First-principles data

rhombohedral ordered NaMg$_{0.5}$Hg$_{0.5}$F$_{3}$ (R3) / GW (G0W0@PBEsol) / calculated smallest direct gap 6.256 eV
Rb2CuBr3Cl (Amm2) / MS-B86bl (remark: not the ground state; doubtful) / hole mass (harmonic mean over directions) 1.848 m_e